DFT results

crystal & symmetry & case & functional & remark & result \\
\hline
zinc blende GeSi & F-43m, #216 & Na_{Ge} & r2SCAN & - & nearest-neighbour Na–Si distance, charge state -1 2.71 Å; off-centre displacement of the Na atom at charge -1 1.23 Å; nearest-neighbour Na–Si distance, charge state -2 2.68 Å; off-centre displacement of the Na atom at charge -2 1.20 Å \\
GeSi3 & P-4m2, #115 & Na_{Si}, chemically ordered alloy, 2g lattice site, coordination shell of 2 Si and 2 Ge with mean radius 2.38 Å & HSE06 & - & nearest-neighbour Na–Si distance, charge state +1 2.68 Å; off-centre displacement of the Na atom at charge +1 0.73 Å; nearest-neighbour Na–Si distance, charge state 0 2.67 Å; off-centre displacement of the Na atom at charge 0 0.74 Å; nearest-neighbour Na–Si distance, charge state -1 2.73 Å; off-centre displacement of the Na atom at charge -1 1.03 Å \\
B20 ruthenium monosilicide & - & Na_{i} & HSE06 & this charge state isn't settled & nearest-neighbour Na–Si distance, charge state +1 2.26 Å \\
beta-molybdenum disilicide & - & Na_{i} & r2SCAN & the guest may have taken a host atom's site; this charge state isn't settled & nearest-neighbour Na–Si distance, charge state -1 2.31 Å \\